Calculated properties

PBEsol gives alpha-quartz SiO2 (P3221, No. 154) a lowest zone-center optical phonon frequency (negative if imaginary) of 121.6 cm^-1, a mean electronic dielectric constant ε_∞ of 2.481, a n_∞ (orientational average) of 1.575 and a birefringence Δn (n_e − n_o) of 0.009. In the lab, SiO2 (P3221) shows an electronic permittivity of 2.4 (α-quartz), a refractive index of 1.544 (quartz, optical frequencies) and a size of the birefringence of 0.009 (quartz (amethyst), single crystal).
optB88-vdW gives ε-Fe (+1% equibiaxial strain in (0001)) a lowest zone-center optical phonon frequency (negative if imaginary) of 234.8 cm^-1.
CHGNet 0.3.0+D3(BJ) (machine-learned potential) predicts that HfSnO4 (hafnium tin oxide) (Cmmm, No. 65) (biaxially strained by +2.4% in the (001) plane, cell otherwise fixed) has a lowest zone-center optical phonon frequency (negative if imaginary) of 98.93 cm^-1.
PET-OMat-S (machine-learned potential) predicts that LiAlS2 (lithium aluminum sulfide) (R3m, No. 160) has a lowest zone-center optical phonon frequency (negative if imaginary) of 90.31 cm^-1.
SevenNet-l3i5 (machine-learned potential) gives Pb2ZrTiO6 (P4/mmm) a lowest zone-center optical phonon frequency (negative if imaginary) of -250.9 cm^-1.
PET-MAD-S 1.6 (machine-learned potential) gives Mg4HfN4 (magnesium hafnium nitride) (P-43m, No. 215) a lowest zone-center optical phonon frequency (negative if imaginary) of 208.1 cm^-1.
PET-OMat-S (machine-learned potential) gives MnPdCoPt5 intermetallic (Pmm2, No. 25) a lowest zone-center optical phonon frequency (negative if imaginary) of 71.10 cm^-1.
r²SCAN gives GeSnO4 (P21/c, No. 14) a lowest zone-center optical phonon frequency (negative if imaginary) of 138.1 cm^-1.
PET-OMat-S (machine-learned potential) gives TaWAl6 intermetallic (P-6m2, No. 187) a lowest zone-center optical phonon frequency (negative if imaginary) of -106.9 cm^-1.
PBEsol predicts that Si2CSn (Pmm2, No. 25) has a lowest zone-center optical phonon frequency (negative if imaginary) of 138.0 cm^-1.
PBE+D3(BJ) predicts that SnSSe (P2/m, No. 10) (remark: doubtful: the pseudopotential, basis or grid may have caused an error) has a lowest zone-center optical phonon frequency (negative if imaginary) of 61.67 cm^-1.
PBE gives ZnZrCSe (P3m1, No. 156) a lowest zone-center optical phonon frequency (negative if imaginary) of 74.11 cm^-1.